Computed values

compound  symmetry  case  theory  remark  result
Mg3YLu2Co2Au  Amm2  -  TM  doubtful: it includes the strain energy of another functional's geometry  E_f -0.18 eV per atom
HfPd8  I4/mmm  -  LDA  -  mean atomic volume 14.6 Å³/atom
HAlTeO5  C2/c  -  DSH  -  theoretical minimum direct band gap 5.737 eV
N2Te3O  Cc  -  PBEsol+D3(BJ)  -  DOS within ~0.4 eV of EF 0.220 states/eV per atom
Ti8Ir  I4/mmm  -  r²SCAN  -  cell parameter a 9.843 Å; c-axis lattice parameter 3.061 Å; density 6.441 g/cm3; average nearest-neighbor distance 2.726 Å; minimum first-shell distance around Ti 2.701 Å; longest Ti bond length in the first coordination shell 3.348 Å
C5FeO5  C2/c  +2% biaxial strain in the (001) plane, other dimensions held  r2SCAN+D3(BJ)  -  average electron effective mass 3.99 m_e
D0a MoNi3  -  ε_biax = +2.4% in the (010) plane  r²SCAN  -  longest Ni bond length in the first coordination shell 2.616 Å; out-of-plane strain ε⊥ for the (010) orientation -1.579 %
Ti2ZnGa3  Cmmm  under uniaxial strain of -1.5% in the [100] direction, other dimensions fixed  MACE-MPA-0 (machine-learned potential)  -  energy relative to the unstrained structure 1.947 meV per atom; uniaxial stress (tension positive) -2.732 GPa
Rh4Cu6NiRu  P-1  -  HSE06  doubtful: it includes the strain energy of another functional's geometry  E_f 0.10 eV per atom
HfZr2Co9  R-3m  ε_biax = -1% in the (0001) plane  r²SCAN  -  mean atomic volume 12.5 Å³/atom
SrPdAs  P-6m2  -  SOGGA  -  average band velocity magnitude at EF 5.693 10⁵ m/s; Hill-averaged shear modulus GH 33.68 GPa; isotropic Young's modulus in the Voigt–Reuss–Hill (VRH) scheme 87.69 GPa; elastic tensor component C11 153.8 GPa; elastic tensor component C12 84.30 GPa; elastic tensor component C13 40.63 GPa
Ge4SOTe2  Fmm2  -  HSE06  -  theoretical minimum direct band gap 0.757 eV
Sr2Al2O5  Immm  -  evGW0@r2SCAN  -  theoretical minimum direct band gap 4.908 eV
Mg2PbZnTe4  Pm  -  PET-OMAD-S (machine-learned potential)  -  mean atomic volume 33.0 Å³/atom
TaPd  P4/nmm  ε_biax = +1.5% in the (001) plane  OFR2  -  mean atomic volume 16.4 Å³/atom
InTlF6  R-3  -  PET-MAD-S 1.6 (machine-learned potential)  -  mean atomic volume 15.0 Å³/atom